intermetallic VFeCoSn (space group No. 216) was studied in DFT (r2SCAN), where its Im ε$_{inter}$ at ħω = 0.5 eV equals 17, its Im ε$_{inter}$ at ħω = 0.75 eV equals 27, its Im ε$_{inter}$ at ħω = 1 eV equals 42, its Im ε$_{inter}$ at ħω = 1.25 eV equals 42, its Im ε$_{inter}$ at ħω = 1.5 eV equals 32 and its Im ε$_{inter}$ at ħω = 2 eV equals 23.
the gallium niobium telluride GaNb$_2$Te$_4$ (space group No. 12) was studied in r²SCAN+rVV10, where its Im ε$_{inter}$ at ħω = 3 eV equals 16 and its Im ε$_{inter}$ at ħω = 5 eV equals 12.
Within DFT (r2SCAN), the copper zirconium selenide CuZr$_2$Se$_4$ (space group No. 227) is found to have an Im ε$_{inter}$ at ħω = 3 eV of 5.7 and an Im ε$_{inter}$ at ħω = 5 eV of 9.0.
La2Rh3PdSb4 (space group P-4m2) was studied in DFT (r2SCAN), where its Im ε$_{inter}$ at ħω = 3 eV equals 10 and its Im ε$_{inter}$ at ħω = 5 eV equals 7.6.
intermetallic CrCu$_4$Sn (space group No. 216) was studied in DFT (r2SCAN), where its Im ε$_{inter}$ at ħω = 0.5 eV equals 84, its Im ε$_{inter}$ at ħω = 0.75 eV equals 36, its Im ε$_{inter}$ at ħω = 1 eV equals 29, its Im ε$_{inter}$ at ħω = 1.25 eV equals 21, its Im ε$_{inter}$ at ħω = 1.5 eV equals 41 and its Im ε$_{inter}$ at ħω = 2 eV equals 36.
the calcium ruthenium antimonide CaRuSb (space group No. 129) was studied in DFT (r2SCAN), where its Im ε$_{inter}$ at ħω = 0.5 eV equals 7.0, its Im ε$_{inter}$ at ħω = 0.75 eV equals 4.3, its Im ε$_{inter}$ at ħω = 1 eV equals 18, its Im ε$_{inter}$ at ħω = 1.25 eV equals 21, its Im ε$_{inter}$ at ħω = 1.5 eV equals 16 and its Im ε$_{inter}$ at ħω = 2 eV equals 12.
Within DFT (r2SCAN), intermetallic MgHf (space group No. 164) is found to have an Im ε$_{inter}$ at ħω = 0.5 eV of 85, an Im ε$_{inter}$ at ħω = 0.75 eV of 48, an Im ε$_{inter}$ at ħω = 1 eV of 36, an Im ε$_{inter}$ at ħω = 1.25 eV of 33, an Im ε$_{inter}$ at ħω = 1.5 eV of 38 and an Im ε$_{inter}$ at ħω = 2 eV of 26.
the bismuth iron oxide Bi$_2$Fe$_2$O$_7$ (space group No. 227) was studied in r²SCAN+U, where its Im ε$_{inter}$ at ħω = 3 eV equals 7.2 and its Im ε$_{inter}$ at ħω = 5 eV equals 5.4.
intermetallic YMg$_3$Au$_2$ (space group No. 26) was studied in DFT (r2SCAN), where its Im ε$_{inter}$ at ħω = 0.5 eV equals 107, its Im ε$_{inter}$ at ħω = 0.75 eV equals 65, its Im ε$_{inter}$ at ħω = 1 eV equals 38, its Im ε$_{inter}$ at ħω = 1.25 eV equals 31, its Im ε$_{inter}$ at ħω = 1.5 eV equals 26 and its Im ε$_{inter}$ at ħω = 2 eV equals 17.
intermetallic Mg$_3$Ir$_2$Al (space group No. 227) was studied in DFT (r2SCAN), where its Im ε$_{inter}$ at ħω = 3 eV equals 15 and its Im ε$_{inter}$ at ħω = 5 eV equals 6.8.
intermetallic BaMgAu$_2$Ga$_2$ (space group No. 164) was studied in DFT (r2SCAN), where its Im ε$_{inter}$ at ħω = 3 eV equals 14 and its Im ε$_{inter}$ at ħω = 5 eV equals 4.6.
Within DFT (r2SCAN), the calcium zinc silicide Ca$_4$Zn$_3$Si (space group No. 25) is found to have an Im ε$_{inter}$ at ħω = 3 eV of 6.0 and an Im ε$_{inter}$ at ħω = 5 eV of 5.1.
Within DFT (r2SCAN), intermetallic Sr$_2$PdAu (space group No. 11) is found to have an Im ε$_{inter}$ at ħω = 0.5 eV of 15, an Im ε$_{inter}$ at ħω = 0.75 eV of 13, an Im ε$_{inter}$ at ħω = 1 eV of 7.7, an Im ε$_{inter}$ at ħω = 1.25 eV of 11, an Im ε$_{inter}$ at ħω = 1.5 eV of 17 and an Im ε$_{inter}$ at ħω = 2 eV of 13.
intermetallic TiTaMnRh (space group No. 99) was studied in DFT (r2SCAN), where its Im ε$_{inter}$ at ħω = 3 eV equals 25 and its Im ε$_{inter}$ at ħω = 5 eV equals 18.
Within DFT (r2SCAN), SrAgAl2 (space group Cmcm) is found to have an Im ε$_{inter}$ at ħω = 0.5 eV of 42, an Im ε$_{inter}$ at ħω = 0.75 eV of 36, an Im ε$_{inter}$ at ħω = 1 eV of 23, an Im ε$_{inter}$ at ħω = 1.25 eV of 18, an Im ε$_{inter}$ at ħω = 1.5 eV of 15 and an Im ε$_{inter}$ at ħω = 2 eV of 14.
intermetallic Sc$_2$TiCu (space group No. 123) was studied in DFT (r2SCAN), where its Im ε$_{inter}$ at ħω = 3 eV equals 8.7 and its Im ε$_{inter}$ at ħω = 5 eV equals 5.7.
intermetallic Y$_2$Mg$_3$Ag$_2$ (space group No. 12) was studied in DFT (r2SCAN), where its Im ε$_{inter}$ at ħω = 3 eV equals 5.9 and its Im ε$_{inter}$ at ħω = 5 eV equals 4.0.
intermetallic NbNi$_2$Pt$_2$ (space group No. 15) was studied in DFT (r2SCAN), where its Im ε$_{inter}$ at ħω = 0.5 eV equals 82, its Im ε$_{inter}$ at ħω = 0.75 eV equals 66, its Im ε$_{inter}$ at ħω = 1 eV equals 54, its Im ε$_{inter}$ at ħω = 1.25 eV equals 41, its Im ε$_{inter}$ at ħω = 1.5 eV equals 35 and its Im ε$_{inter}$ at ħω = 2 eV equals 35.
Within DFT (r2SCAN), ZnRh₅Ca₂B₂ (space group P4/mbm) is found to have an Im ε$_{inter}$ at ħω = 3 eV of 10 and an Im ε$_{inter}$ at ħω = 5 eV of 6.7.
Within DFT (r2SCAN), Co8Ir (space group I4/mmm) is found to have an Im ε$_{inter}$ at ħω = 3 eV of 18 and an Im ε$_{inter}$ at ħω = 5 eV of 5.3.
the zirconium palladium telluride ZrPd$_6$Te (space group No. 123) was studied in DFT (r2SCAN), where its Im ε$_{inter}$ at ħω = 3 eV equals 15 and its Im ε$_{inter}$ at ħω = 5 eV equals 9.0.
Within DFT (r2SCAN), the scandium rhodium silicide Sc$_6$Rh$_5$Si (space group No. 65) is found to have an Im ε$_{inter}$ at ħω = 3 eV of 8.6 and an Im ε$_{inter}$ at ħω = 5 eV of 13.
intermetallic Ca$_3$ScIn$_{12}$ (space group No. 123) was studied in DFT (r2SCAN), where its Im ε$_{inter}$ at ħω = 0.5 eV equals 99, its Im ε$_{inter}$ at ħω = 0.75 eV equals 64, its Im ε$_{inter}$ at ħω = 1 eV equals 56, its Im ε$_{inter}$ at ħω = 1.25 eV equals 49, its Im ε$_{inter}$ at ħω = 1.5 eV equals 39 and its Im ε$_{inter}$ at ħω = 2 eV equals 17.
Within DFT (r2SCAN), intermetallic PdCu$_5$Au$_6$ (space group No. 65) is found to have an Im ε$_{inter}$ at ħω = 3 eV of 8.1 and an Im ε$_{inter}$ at ħω = 5 eV of 4.8.
Within DFT (r2SCAN), Mg6ZnGa2 (space group Immm) is found to have an Im ε$_{inter}$ at ħω = 0.5 eV of 81, an Im ε$_{inter}$ at ħω = 0.75 eV of 43, an Im ε$_{inter}$ at ħω = 1 eV of 24, an Im ε$_{inter}$ at ħω = 1.25 eV of 12, an Im ε$_{inter}$ at ħω = 1.5 eV of 6.4 and an Im ε$_{inter}$ at ħω = 2 eV of 4.7.
Within DFT (r2SCAN), intermetallic Mg$_3$RhCu$_2$In$_3$ (space group No. 189) is found to have an Im ε$_{inter}$ at ħω = 0.5 eV of 100, an Im ε$_{inter}$ at ħω = 0.75 eV of 101, an Im ε$_{inter}$ at ħω = 1 eV of 68, an Im ε$_{inter}$ at ħω = 1.25 eV of 45, an Im ε$_{inter}$ at ħω = 1.5 eV of 27 and an Im ε$_{inter}$ at ħω = 2 eV of 16.
intermetallic Au$_4$In$_3$Ga$_4$ (space group No. 71) was studied in DFT (r2SCAN), where its Im ε$_{inter}$ at ħω = 3 eV equals 10 and its Im ε$_{inter}$ at ħω = 5 eV equals 3.2.
the palladium silver sulfide Pd$_3$AgS (space group No. 28) was studied in DFT (r2SCAN), where its Im ε$_{inter}$ at ħω = 0.5 eV equals 22, its Im ε$_{inter}$ at ħω = 0.75 eV equals 19, its Im ε$_{inter}$ at ħω = 1 eV equals 31, its Im ε$_{inter}$ at ħω = 1.25 eV equals 25, its Im ε$_{inter}$ at ħω = 1.5 eV equals 18 and its Im ε$_{inter}$ at ħω = 2 eV equals 12.
Within DFT (r2SCAN), niobium (Nb) (space group No. 194) is found to have an Im ε$_{inter}$ at ħω = 3 eV of 20 and an Im ε$_{inter}$ at ħω = 5 eV of 15.
Ba2Zn3Ga (space group Fmmm) was studied in DFT (r2SCAN), where its Im ε$_{inter}$ at ħω = 3 eV equals 7.0 and its Im ε$_{inter}$ at ħω = 5 eV equals 5.3.
Cu2SiTe4 (space group P-42m) was studied in r²SCAN+rVV10, where its Im ε$_{inter}$ at ħω = 3 eV equals 5.7 and its Im ε$_{inter}$ at ħω = 5 eV equals 9.1.
HfTiAs2 (space group P-6m2) was studied in DFT (r2SCAN), where its Im ε$_{inter}$ at ħω = 0.5 eV equals 57, its Im ε$_{inter}$ at ħω = 0.75 eV equals 45, its Im ε$_{inter}$ at ħω = 1 eV equals 37, its Im ε$_{inter}$ at ħω = 1.25 eV equals 33, its Im ε$_{inter}$ at ħω = 1.5 eV equals 24 and its Im ε$_{inter}$ at ħω = 2 eV equals 15.